Simulation summary

When In at the Al position (next to 6 Al and 6 Cu) in NiCu2Al2 (space group R3m) (substitution level 1/14) is calculated with r2SCAN+rVV10, the DOS within ~0.4 eV of E_F is 0.475 states/eV per atom.

We ran HSE06 on Cd substituting for Al (site 7 of 7) in Cu5Al11 (space group P4mm) (4.55% Cd) and found that its DOS within ~0.4 eV of E_F is 0.285 states/eV per atom.

When Rh at the Ir position in Y2Ir3Zn (space group R-3m) (substitution level 1/12) is calculated with GGA-PBEsol, the DOS within ~0.4 eV of E_F is 0.721 states/eV per atom.

We ran GGA-PBEsol on As at the Ge position in Mg2Cu3Ge (space group R-3m) (substitution level 1/4) and found that its DOS within ~0.4 eV of E_F is 0.270 states/eV per atom.

We ran GGA-PBEsol on Ag at the Pd position (site 2 of 2) in Ca2Pd (space group P31m) (substitution level 1/9) and found that its DOS within ~0.4 eV of E_F is 0.501 states/eV per atom.

When SrCuO2 (space group Cmcm) is calculated with r²SCAN, the DOS within ~0.4 eV of E_F is 0.166 states/eV per atom.

When TaPt2Se5Te (space group Cm) is calculated with rVV10, the DOS within ~0.4 eV of E_F is 0.349 states/eV per atom.

When a neutral In-on-La antisite defect in La2Pt3Zn4In (space group P-4m2) (30-atom supercell) is calculated with N12, the DOS within ~0.4 eV of E_F is 0.532 states/eV per atom.

We ran optPBE-vdW on Zn at the In position in D019 Ti3In (space group P63/mmc) (substitution level 1/6) and found that its DOS within ~0.4 eV of E_F is 1.343 states/eV per atom.

When Pb at the Sb position in CoNi2Sb (space group P4/mmm) (substitution level 1/8) is calculated with GGA-PBEsol, the DOS within ~0.4 eV of E_F is 0.965 states/eV per atom.

When a neutral Ti vacancy defect in ordered Hf0.5Ti1.5C (space group P-3m1) (36-atom supercell) is calculated with HSE12s, the DOS within ~0.4 eV of E_F is 0.521 states/eV per atom.

We ran r²SCAN on a neutral Pd-on-Y antisite in Y2Pd2Ga3 (space group C2/m) (28-atom cell) and found that its DOS within ~0.4 eV of E_F is 0.489 states/eV per atom.

We ran BEEF-vdW on Te at the Se position (3-fold site) in LaZr4Se8 (space group R-3m) (substitution level 1/16) and found that its DOS within ~0.4 eV of E_F is 0.464 states/eV per atom.

When a neutral Ge vacancy defect in Sc6Ge2PS3 (space group C2/m) (36-atom supercell) is calculated with GGA-PBEsol, the DOS within ~0.4 eV of E_F is 0.339 states/eV per atom.

We ran HSEsol on a neutral O vacancy (3-fold site) in PtAgBi2O6 (space group R3) (30-atom cell) (remark: doubtful: the average over energy may be far from the value at the Fermi level itself, and can even change the other way) and found that its DOS within ~0.4 eV of E_F is 0.256 states/eV per atom.

When Ti4NiCu (space group P4/mmm) is calculated with WC, the DOS within ~0.4 eV of E_F is 0.797 states/eV per atom.

When Cr2TiHf2N5 (space group R-3m) is calculated with r2SCAN+rVV10, the DOS within ~0.4 eV of E_F is 0.277 states/eV per atom, the spin polarization ratio near the Fermi energy is -3.51 % and the maximum local spin moment is 2.494 μB.

When Sr2Pd2SiGe5 (space group Amm2) is calculated with TPSS, the DOS within ~0.4 eV of E_F is 0.345 states/eV per atom.

We ran HSE06+D3(BJ) on a neutral Mo-on-vanadium antisite defect (site 1 of 2) in V2WMoS8 (space group P3m1) (36-atom supercell) and found that its DOS within ~0.4 eV of E_F is 0.081 states/eV per atom, its spin polarization ratio near the Fermi energy is -52.76 %, its total spin magnetic moment of the cell is 4.964 μB and its maximum local spin moment is 1.076 μB.

When MgIn12Sn3 (space group P4/mmm) is calculated with GGA-PBEsol, the DOS within ~0.4 eV of E_F is 0.436 states/eV per atom.

We ran WC on WAl4 (space group Cm) and found that its DOS within ~0.4 eV of E_F is 0.332 states/eV per atom.

When YLuLa6O2 (space group Pmma) is calculated with r2SCAN+D3(BJ), the DOS within ~0.4 eV of E_F is 0.879 states/eV per atom.

When Mo at the Nb position in Nb2WCo9 (space group P4/mmm) (substitution level 1/8) is calculated with GGA-PBEsol, the DOS within ~0.4 eV of E_F is 0.934 states/eV per atom.

When CrRh2Ni5 (space group Pbam) is calculated with BEEF-vdW, the DOS within ~0.4 eV of E_F is 1.522 states/eV per atom.

When La2Ni2Sn (space group P4/mbm) is calculated with GGA-PBEsol, the DOS within ~0.4 eV of E_F is 0.719 states/eV per atom.

We ran rMS-RPBEl on TiTa3Nb2C3 (space group P3m1) and found that its DOS within ~0.4 eV of E_F is 0.502 states/eV per atom.

When Re substituting for Si in Zr2Si (space group I4/mcm) (12.5% Re) is calculated with r²SCAN, the DOS within ~0.4 eV of E_F is 0.719 states/eV per atom.

We ran MS1 on a substitutional Pt impurity in alpha-titanium (substitution level 1/36) and found that its DOS within ~0.4 eV of E_F is 1.163 states/eV per atom.

We ran HSEsol on NbWO4 (space group I41md) and found that its DOS within ~0.4 eV of E_F is 0.259 states/eV per atom.

When a neutral Sb-on-Ni antisite defect (site 1 of 3) in Ni6Sb (space group P4/mmm) (28-atom supercell) is calculated with LDA, the DOS within ~0.4 eV of E_F is 1.383 states/eV per atom, the total spin magnetic moment of the cell is 0.028 μB and the maximum local spin moment is 0.002 μB.

We ran HSE06 on Mg4Rh3Ni (space group R-3m) and found that its DOS within ~0.4 eV of E_F is 0.362 states/eV per atom.

We ran GGA-PBEsol on a neutral Pt vacancy defect in RuPt (space group P4/mmm) (32-atom supercell) and found that its DOS within ~0.4 eV of E_F is 1.320 states/eV per atom.